Within PBE, HfTi2Si3 in #65 is found to have a calculated band gap of 0.00 eV.
spinel Zr3N4 was studied in PBEsol, where its calculated band gap equals 0.50 eV. As measured, Zr3N4 (cubic Th3P4 type, I-43d) has a band gap of 1.6 eV (direct; spectroscopy combined with theory, soft X-ray spectroscopy).